First-principles data

Compound	Case	Method	Remark	Energy of mixing from HgSbS3 and HgSbSe3 as such sheets [meV/atom]
HgS₂SbSe	freestanding sheet	PBEsol+D3	doubtful: it includes the strain energy of another functional's geometry	5.045